- monoclinic calcium orthogermanate (P2₁/c): DFT-PBEsol bulk modulus 74 GPa